Simulation summary

- rhombohedral arsenic(III) telluride: HSE06+D3 static εr 419.0